Calculated properties

bare Pd(111), F atom (bonded to 2 Pd of the surface) of reacted ClF3 (split into Cl (on Pd) and 3 × F (on Pd)), coverage 0.95 per nm² by RPBE ΔSCF on r2SCAN+rVV10 geometries (remark: its lab check passed, but had no case like this; other products may be lower) → F 1s core-level binding energy relative to EF (calibrated against one experimental peak) 681.93 eV
bare monoclinic HfO2(001), F atom (bonded to C, and to Hf of the surface; F-C 1.43 Å, F-surface Hf 2.43 Å) of intact adsorbed hexafluorobutadiene, coverage 0.95 per nm² by HSE06 ΔSCF on r2SCAN+rVV10 geometries (remark: its lab check passed, but had no case like this; the surface is metastable, as it has a lower form; at best metastable, as a reacted form is lower; a bond of the surface opens) → EB(F 1s) (adsorbate-free surface E_vac = 0, calibrated to one experimental line) 692.93 eV
bare monoclinic ZrO2(-111), F atom (in F4W; bonded to W; one of 2 alike) of the adsorbed product of the step WF5* → WF4* + F* (earlier: WF6 dissociates at its bond to F), coverage 0.75 per nm² by HSE06 ΔSCF on r2SCAN+rVV10 geometries (remark: its lab check passed, but had no case like this; the product may have lower forms) → EB(F 1s) (adsorbate-free surface E_vac = 0, calibrated to one experimental line) 690.67 eV
clean (110) surface of tungsten, F atom (in CF; bonded to C) of reacted CF3 (split into CF (on W) and 2 × F (on W)), adsorbate coverage of 0.88 per nm² by RPBE ΔSCF on r2SCAN+rVV10 geometries (remark: its lab check passed, but had no case like this; other products may be lower) → F 1s core-level binding energy relative to EF (calibrated against one experimental peak) 685.13 eV
H-covered Ru(0001) (θ = 1 ML, fcc sites), F atom (bonded to C) of intact adsorbed CF, adsorbate coverage of 0.99 per nm² by r2SCAN ΔSCF on r2SCAN+rVV10 geometries (remark: its lab check passed, but had no case like this; at best metastable, as a reacted form is lower; a bond of the surface opens) → F 1s core-level binding energy relative to EF (calibrated against one experimental peak) 685.92 eV
AlN(0001) slab with three F adatoms per four first-layer Al atoms, surface F atom (bonded to Al; 0.1 Å below the adsorbate-free surface's top heavy atom; one of 4 alike) beside intact adsorbed TiCl4, adsorbate coverage of 1.00 per nm² by HSE06 ΔSCF on r2SCAN+rVV10 geometries (remark: its lab check passed, but had no case like this; the slab has an unscreened polarization field; the slab's own field lowers the top's lines by roughly 0.55 eV against the substrate's; a bond of the surface opens) → EB(F 1s) (adsorbate-free surface E_vac = 0, calibrated to one experimental line) 689.95 eV
bare MgO(100), F atom (bonded to 5 Mg of the surface) of reacted hexafluorobutadiene (split into C4F5 (on Mg and O) and F (on Mg)), coverage 0.71 per nm² by r2SCAN ΔSCF on r2SCAN+rVV10 geometries (remark: its lab check passed, but had no case like this; other products may be lower) → EB(F 1s) (adsorbate-free surface E_vac = 0, calibrated to one experimental line) 690.34 eV
HfO2/SiO2 dielectric stack on the (001) surface of Si0.75Ge0.25 constrained in plane to the Si lattice constant, added F atom (bonded to 1 Si at 1.63 Å; 0.4 Å into the Si0.75Ge0.25 from the Si0.75Ge0.25/SiO2 interface at the channel's upper face) at an O vacancy with added 2 F (charge 0; 0.2 Å into the Si0.75Ge0.25 from the Si0.75Ge0.25/SiO2 interface at the channel's upper face) in a stack by PBEsol ΔSCF on HSE06 geometries (remark: atoms' shifts narrowly missed their lab check; one small model of the interface; the alloy is an ordered stand-in) → F 1s BE referenced to the Si0.75Ge0.25 VBM (calibrated to a single experimental peak) 685.80 eV